Calculated properties

transition-state theory with Eckart tunneling on ωB97M-V//ωB97X-D3(BJ) predicts that the gas-phase insertion Ti(CH3)2Cp2 + SiF2 → Ti(SiF2CH3)(CH3)Cp2 (remark: this method missed its lab check on rates; may be far slower at low pressure) has a log10 of the rate constant in cm³ molecule⁻¹ s⁻¹ (100 °C, high-pressure limit) of -18.1, a log10 of the rate constant in cm³ molecule⁻¹ s⁻¹ (200 °C, high-pressure limit) of -17.5, a log10 of the rate constant in cm³ molecule⁻¹ s⁻¹ (300 °C, high-pressure limit) of -17.1 and a log10 of the rate constant in cm³ molecule⁻¹ s⁻¹ (400 °C, high-pressure limit) of -16.8.

transition-state theory with Eckart tunneling on CCSD(T)//ωB97X-D3(BJ) predicts that the gas-phase addition MoO2Cl2 + SiH3N(CH3)2 → MoO(N(CH3)2)(SiH3O)Cl2 (remark: not checked against measurements; may be far slower at low pressure; its basis overbinds saddles with such heavy atoms, so the barrier is probably too low) has a log10 of the rate constant in cm³ molecule⁻¹ s⁻¹ (100 °C, high-pressure limit) of -18.8, a log10 of the rate constant in cm³ molecule⁻¹ s⁻¹ (200 °C, high-pressure limit) of -18.3, a log10 of the rate constant in cm³ molecule⁻¹ s⁻¹ (300 °C, high-pressure limit) of -18.0 and a log10 of the rate constant in cm³ molecule⁻¹ s⁻¹ (400 °C, high-pressure limit) of -17.7.

transition-state theory with Eckart tunneling on CCSD(T)//ωB97X-D3(BJ) gives the reaction of BCl2NH2 with NH3 to form BCl(NH2)2 and HCl in the gas phase (remark: the same calculation in ωB97M-V missed its lab check on rates) a log10 of the rate constant in cm³ molecule⁻¹ s⁻¹ (100 °C, high-pressure limit) of -19.5, a log10 of the rate constant in cm³ molecule⁻¹ s⁻¹ (200 °C, high-pressure limit) of -18.1, a log10 of the rate constant in cm³ molecule⁻¹ s⁻¹ (300 °C, high-pressure limit) of -17.2 and a log10 of the rate constant in cm³ molecule⁻¹ s⁻¹ (400 °C, high-pressure limit) of -16.5.

transition-state theory with Eckart tunneling on PBE0-D3(BJ)//ωB97X-D3(BJ) gives the gas-phase ligand exchange NbCp(CO)4 + AlH3 → NbH(CO)4 + AlH2Cp (remark: not checked against measurements; in ωB97M-V at 300 °C it's limited by the products' separation, so only an upper bound) a log10 of the rate constant in cm³ molecule⁻¹ s⁻¹ (100 °C, high-pressure limit) of -37.6, a log10 of the rate constant in cm³ molecule⁻¹ s⁻¹ (200 °C, high-pressure limit) of -31.1, a log10 of the rate constant in cm³ molecule⁻¹ s⁻¹ (300 °C, high-pressure limit) of -26.8 and a log10 of the rate constant in cm³ molecule⁻¹ s⁻¹ (400 °C, high-pressure limit) of -23.7.

transition-state theory with Eckart tunneling on PBE0-D3(BJ)//ωB97X-D3(BJ) gives the gas-phase oxidative addition WCp2 + SiH2Cl2 → WH(SiHCl2)Cp2 (remark: the same calculation in ωB97M-V missed its lab check on rates; part of the path wasn't followed, so the barrier may be higher; needs a change of spin, so may be far slower; overstated, as the saddle lies below the reactants; may be far slower at low pressure; strong spin-orbit coupling is left out) a log10 of the rate constant in cm³ molecule⁻¹ s⁻¹ (100 °C, triplet path, high-pressure limit) of -13.4, a log10 of the rate constant in cm³ molecule⁻¹ s⁻¹ (200 °C, triplet path, high-pressure limit) of -13.7, a log10 of the rate constant in cm³ molecule⁻¹ s⁻¹ (300 °C, triplet path, high-pressure limit) of -13.9 and a log10 of the rate constant in cm³ molecule⁻¹ s⁻¹ (400 °C, triplet path, high-pressure limit) of -14.0.

transition-state theory with Eckart tunneling on ωB97M-V//ωB97X-D3(BJ) predicts that the gas-phase silylation reaction Sn(N(CH3)2)4 + Si2H6 → Sn(N(CH3)2)3(SiH3) + SiH3N(CH3)2 (remark: not checked against measurements) has a log10 of the rate constant in cm³ molecule⁻¹ s⁻¹ (100 °C, high-pressure limit) of -27.6, a log10 of the rate constant in cm³ molecule⁻¹ s⁻¹ (200 °C, high-pressure limit) of -25.1, a log10 of the rate constant in cm³ molecule⁻¹ s⁻¹ (300 °C, high-pressure limit) of -23.4 and a log10 of the rate constant in cm³ molecule⁻¹ s⁻¹ (400 °C, high-pressure limit) of -22.2.

transition-state theory with Eckart tunneling on PW6B95-D3(BJ)//ωB97X-D3(BJ) predicts that the gas-phase ligand exchange MoCp2Cl2 + Al(CH3)3 → Mo(CH3)Cp2Cl + Al(CH3)2Cl (remark: not checked against measurements; spin-contaminated; a far lower saddle may exist; another path may be far faster) has a log10 of the rate constant in cm³ molecule⁻¹ s⁻¹ (100 °C, high-pressure limit) of -19.7, a log10 of the rate constant in cm³ molecule⁻¹ s⁻¹ (200 °C, high-pressure limit) of -18.9, a log10 of the rate constant in cm³ molecule⁻¹ s⁻¹ (300 °C, high-pressure limit) of -18.3 and a log10 of the rate constant in cm³ molecule⁻¹ s⁻¹ (400 °C, high-pressure limit) of -17.9.

transition-state theory with Eckart tunneling on r2SCAN-D4//ωB97X-D3(BJ) predicts that the gas-phase ligand exchange Pt(CH2CHCH2)2 + SiH3N(CH3)2 → Pt(CH2CHCH2)(N(CH3)2) + SiH3CH2CHCH2 (remark: not checked against measurements) has a log10 of the rate constant in cm³ molecule⁻¹ s⁻¹ (100 °C, high-pressure limit) of -28.9, a log10 of the rate constant in cm³ molecule⁻¹ s⁻¹ (200 °C, high-pressure limit) of -26.3, a log10 of the rate constant in cm³ molecule⁻¹ s⁻¹ (300 °C, high-pressure limit) of -24.6 and a log10 of the rate constant in cm³ molecule⁻¹ s⁻¹ (400 °C, high-pressure limit) of -23.3.

transition-state theory with Eckart tunneling on PBE0-D3(BJ)//ωB97X-D3(BJ) predicts that the reaction of Co(CH2CHCH2)(CO)3 with H2O2 to form Co(OOH)(CO)3 and CH3CHCH2 in the gas phase (remark: the same calculation in ωB97M-V missed its lab check on rates; needs a change of spin, so may be far slower; another path, which needs no crossing of spins, may set the rate) has a log10 of the rate constant in cm³ molecule⁻¹ s⁻¹ (100 °C, triplet path, high-pressure limit) of -25.5, a log10 of the rate constant in cm³ molecule⁻¹ s⁻¹ (200 °C, triplet path, high-pressure limit) of -22.8, a log10 of the rate constant in cm³ molecule⁻¹ s⁻¹ (300 °C, triplet path, high-pressure limit) of -20.9 and a log10 of the rate constant in cm³ molecule⁻¹ s⁻¹ (400 °C, triplet path, high-pressure limit) of -19.6.

transition-state theory with Eckart tunneling on ωB97M-V//ωB97X-D3(BJ) gives the gas-phase ligand exchange SiH2I2 + SiH2I2 → SiHI3 + SiH3I (remark: not checked against measurements) a log10 of the rate constant in cm³ molecule⁻¹ s⁻¹ (100 °C, high-pressure limit) of -39.3, a log10 of the rate constant in cm³ molecule⁻¹ s⁻¹ (200 °C, high-pressure limit) of -34.2, a log10 of the rate constant in cm³ molecule⁻¹ s⁻¹ (300 °C, high-pressure limit) of -30.9 and a log10 of the rate constant in cm³ molecule⁻¹ s⁻¹ (400 °C, high-pressure limit) of -28.5.

transition-state theory with Eckart tunneling on CCSD(T)//ωB97X-D3(BJ) predicts that the gas-phase protolysis SiH3N(CH3)2 + CH3SH → SiH2(N(CH3)2)(SCH3) + H2 (remark: the same calculation in ωB97M-V missed its lab check on rates) has a log10 of the rate constant in cm³ molecule⁻¹ s⁻¹ (100 °C, high-pressure limit) of -37.9, a log10 of the rate constant in cm³ molecule⁻¹ s⁻¹ (200 °C, high-pressure limit) of -33.1, a log10 of the rate constant in cm³ molecule⁻¹ s⁻¹ (300 °C, high-pressure limit) of -29.9 and a log10 of the rate constant in cm³ molecule⁻¹ s⁻¹ (400 °C, high-pressure limit) of -27.6.

transition-state theory with Eckart tunneling on r2SCAN-D4//ωB97X-D3(BJ) gives the reaction of SiH(CH3)2(NH2) with NH3 to form SiH(CH3)(NH2)2 and CH4 in the gas phase (remark: the same calculation in ωB97M-V missed its lab check on rates) a log10 of the rate constant in cm³ molecule⁻¹ s⁻¹ (100 °C, high-pressure limit) of -37.6, a log10 of the rate constant in cm³ molecule⁻¹ s⁻¹ (200 °C, high-pressure limit) of -32.6, a log10 of the rate constant in cm³ molecule⁻¹ s⁻¹ (300 °C, high-pressure limit) of -29.3 and a log10 of the rate constant in cm³ molecule⁻¹ s⁻¹ (400 °C, high-pressure limit) of -27.0.